Computed values

## Ti substituting for Al at the Σ5 (210)[001] symmetric tilt grain boundary in L12 Al3Sc, one solute atom per 1.12 nm²
RPBE results
remark: not checked against measurements
segregation energy from a substitutional site in bulk Al3Sc (negative if bound) (most stable site): -0.47 eV